* Ruddlesden-Popper Sr2TiO4 (I4/mmm), Na substituting for Sr, 1 in 10: r2SCAN a-axis length 3.892 Å, c-axis lattice parameter 12.52 Å, mean dopant-site bond length (CN = 9) 2.734 Å, change in average atomic volume -0.341 %
* S6 Sn2 Ti1 (P-31m): HSE06+D3 a-axis length 6.215 Å, c-axis lattice parameter 6.019 Å, ρ 3.940 g cm⁻³, ⟨dNN⟩ 2.476 Å, average interlayer spacing 6.019 Å
* Al1 Ta1 W6 (P4/mmm): r2SCAN a-axis length 4.487 Å, c-axis lattice parameter 6.356 Å
* Cu2 Ga1 Ti1 (Fm-3m): r2SCAN a-axis length 5.963 Å, ρ 7.666 g cm⁻³, ⟨dNN⟩ 2.582 Å, shortest interatomic distance 2.582 Å
* Ir2 Si1 (Pnma), Ru(Ir) (site 1 of 2), sublattice concentration 1/16: r2SCAN a-axis length 5.285 Å, unit-cell edge length b 3.981 Å, c-axis lattice parameter 7.647 Å, mean dopant-site bond length (CN = 13) 2.730 Å, change in average atomic volume -0.280 %
* chalcopyrite MgGeAs2, Ti(Mg), sublattice concentration 1/8: HSE06 a-axis length 5.968 Å, c-axis lattice parameter 11.11 Å, mean dopant-site bond length (CN = 4) 2.597 Å, change in average atomic volume 0.068 %
* Ir2 Pt1 (I4/mmm), Pd(Pt), sublattice concentration 1/9: r2SCAN a-axis length 2.737 Å, c-axis lattice parameter 11.67 Å, mean dopant-site bond length (CN = 12) 2.771 Å, change in average atomic volume -0.119 %
* Al4 Co1 Ni2 (C2/m): r2SCAN a-axis length 8.794 Å, unit-cell edge length b 3.118 Å, c-axis lattice parameter 6.232 Å, ρ 5.547 g cm⁻³, ⟨dNN⟩ 2.424 Å, β (conventional cell) 95.14 deg
* Hf1 Sr2 Te4 (Pbam): HSE06 a-axis length 8.237 Å, unit-cell edge length b 13.40 Å, c-axis lattice parameter 4.439 Å, ρ 5.856 g cm⁻³, ⟨dNN⟩ 2.996 Å, shortest interatomic distance 2.851 Å
* S1 Sc1 Zr3 (Pm-3m): r2SCAN a-axis length 4.878 Å, ρ 5.017 g cm⁻³, ⟨dNN⟩ 2.641 Å, mean interatomic distance between sulfur and its 6 nearest neighbouring atoms 2.439 Å
* Al5 Ni3 Pt2 (P4/mmm): r2SCAN a-axis length 2.950 Å, c-axis lattice parameter 14.72 Å
* In1 Si1 Te3 (P-31m), Bi(Si), x_Bi = 16.7%: r²SCAN+D3(BJ) a-axis length 7.171 Å, c-axis lattice parameter 7.207 Å, mean dopant-site bond length (CN = 4) 2.859 Å, change in average atomic volume 2.670 %
* C5 Nb2 Ti3 (R-3m): r2SCAN a-axis length 3.110 Å, c-axis lattice parameter 37.97 Å
* Bi2 Pd1 (Pa-3): r2SCAN a-axis length 6.774 Å
* As1 Fe2 Ni1 (I4/mmm): r2SCAN a-axis length 3.529 Å, c-axis lattice parameter 7.816 Å
* rutile-type WO2, S(O), x_S = 25%: r2SCAN a-axis length 5.195 Å, c-axis lattice parameter 2.815 Å, mean dopant-site bond length (CN = 3) 2.309 Å, change in average atomic volume 14.70 %
* Co2 Mg3 Y4 (P2/m): r2SCAN a-axis length 7.530 Å, unit-cell edge length b 3.690 Å, c-axis lattice parameter 8.244 Å, ρ 4.215 g cm⁻³, ⟨dNN⟩ 2.763 Å, β (conventional cell) 110.0 deg
* Ru3Pt2Ni (P3m1): PBEsol a-axis length 2.705 Å, c-axis lattice parameter 12.81 Å, ρ 15.39 g cm⁻³, ⟨dNN⟩ 2.606 Å, shortest interatomic distance 2.520 Å
* ordered chalcopyrite ZnSnP2, Bi(P), sublattice concentration 1/16: r2SCAN a-axis length 5.704 Å, c-axis lattice parameter 11.40 Å, mean dopant-site bond length (CN = 4) 2.722 Å, change in average atomic volume 2.723 %
* C1 N4 V1 W4 (P3m1), As(N) (site 4 of 4), sublattice concentration 1/16: r2SCAN a-axis length 2.880 Å, c-axis lattice parameter 14.32 Å, mean dopant-site bond length (CN = 6) 2.406 Å, change in average atomic volume 3.671 %
* Cu1 O3 Si1 (Pmma), Sb(Cu), sublattice concentration 1/8: rVV10 (remark: not the ground state) a-axis length 9.416 Å, unit-cell edge length b 2.887 Å, c-axis lattice parameter 4.693 Å, mean dopant-site bond length (CN = 4) 2.135 Å, change in average atomic volume 7.632 %
* TaB (Cmcm), Zr substituting for Ta, 1 in 14: r2SCAN a-axis length 3.289 Å, unit-cell edge length b 8.733 Å, c-axis lattice parameter 3.163 Å, mean dopant-site bond length (CN = 7) 2.467 Å, change in average atomic volume 1.166 %
* TiCuAl4 (I4/mmm), Ge substituting for Al, 6.25% Ge: r2SCAN a-axis length 6.328 Å, c-axis lattice parameter 5.494 Å, mean dopant-site bond length (CN = 6) 2.663 Å, change in average atomic volume -0.716 %
* Au1 C2 S1 V4 (P-6m2), Ni(V) (site 2 of 2), sublattice concentration 1/16: r2SCAN a-axis length 3.039 Å, c-axis lattice parameter 11.77 Å, mean dopant-site bond length (CN = 3) 1.972 Å, change in average atomic volume -0.313 %